formula, system, functional, isotropic part of the ¹⁷O hyperfine tensor [MHz], anisotropic ¹⁷O hyperfine coupling constant b (A∥ = a + 2b) [MHz], ¹⁷O quadrupole coupling constant [MHz], integrated spin magnetization in the atom's Voronoi volume [electrons]
monoclinic gallium sesquioxide, "C_O-C_O pair, charge +1, spin 1/2, on the O site with 3 Ga at a mean 1.91 Å and the O site with 3 Ga at a mean 1.91 Å, about Ci symmetry, nucleus: O with 4 Ga at 1.90 to 2.11 Å, 3.18 Å from the atom with the most spin, mean of 2 alike", DD-PBE0 on HSE06 geometries, -10.5, -2.33, -2.60, 0.015